PBE run on NiCuAl2 (P4/mmm) finished: electronic density of states near the Fermi level (within about 0.2 eV) = 0.228 states/eV per atom, avg. Fermi velocity vF = 9.215 10⁵ m/s
LDA run on AsSb3SeTe5 (Cm, no. 8) finished: V/N = 29.3 Å³/atom
PBE run on Hf2ZrSiO8 (Cmm2, no. 35) finished: hole conductivity effective mass (directional harmonic mean) = 2.265 m_0
PBEsol run on TiSi3Ge4 (P-43m, no. 215) (remark: without LO-TO splitting) finished: highest-frequency Γ mode without LO–TO splitting = 366 cm⁻¹
PBE run on ZnLa2O4 (I4/mmm, no. 139) finished: hole conductivity effective mass (directional harmonic mean) = 0.678 m_0
PBEsol run on Mg2Pb3S4Se (Imm2, no. 44) finished: V/N = 23.1 Å³/atom
LDA run on Cr2In (I4/mmm, no. 139) finished: V/N = 13.8 Å³/atom
MACE-MPA-0 (machine-learned potential) run on ordered Cd0.5Zn0.5Te (P-4m2, no. 115) finished: V/N = 33.2 Å³/atom